With GGA-PBEsol, we obtain for orthorhombic WRuAg₂ in Amm2 (remark: without LO-TO splitting) a top zone-centre optical mode of 227 cm-1.